- tetragonal Zn2TeCl2 in I-4m2, tetragonal: r2SCAN+D4 calculated E_gap 1.96 eV
- orthorhombic LiPtCrO4 in Imma, orthorhombic: r²SCAN crystal density 7.02 g/cm³, decomposition energy (negative if stable) 2 meV atom⁻¹, atomisation energy per atom 4.85 eV per atom
- γ-P3N5 in Imm2: r²SCAN crystal density 3.48 g/cm³, decomposition energy (negative if stable) 238 meV atom⁻¹, atomisation energy per atom 4.45 eV per atom; vs expt.: density 3.65 g/cm³ (γ)
- trigonal K2TiF6 in P-3m1, trigonal: HSE formation energy per atom -3.40 eV per atom
- tetragonal SrCu2GeS4 in I-42m, tetragonal: r²SCAN magnetization M 0.00 μB per atom
- orthorhombic LaPdAl4 in Pmma, orthorhombic: r²SCAN formation energy per atom -0.57 eV per atom
- monoclinic CoMn2F6 in P2_1/c, monoclinic: r2SCAN+U magnetization M 0.00 μB per atom
- Cs2PtI4Cl2 in I4/mmm: r2SCAN+rVV10 crystal density 5.13 g/cm³, atomisation energy per atom 2.94 eV per atom
- monoclinic Cu(NO3)2 in C2/c, monoclinic: GGA-PBEsol crystal density 2.10 g/cm³
- Ti6Cu2Te in Fmmm: r2SCAN+rVV10 crystal density 6.14 g/cm³, decomposition energy (negative if stable) 91 meV atom⁻¹, atomisation energy per atom 4.66 eV per atom, density of states at the Fermi level 0.52 per eV per atom
- KGeH3 in R3m: r²SCAN magnetization M 0.00 μB per atom
- antifluorite Ca2Si: r²SCAN high-frequency dielectric constant ε∞ (r2SCAN) 9.70
- rhombohedral Ba2Pt9Ag2Hg6 in R-3m, rhombohedral, no spin: r²SCAN formation energy per atom -0.36 eV per atom
- orthorhombic CoVO3 in Pnma, orthorhombic: r2SCAN+U crystal density 5.08 g/cm³, decomposition energy (negative if stable) 11 meV atom⁻¹
- orthorhombic BaBe2N2 in Pmc2_1, orthorhombic: r2SCAN+rVV10 magnetization M 0.00 μB per atom
- (PHCl2)(PF3) in P1: r2SCAN+D4 volume 20.5 Å3/atom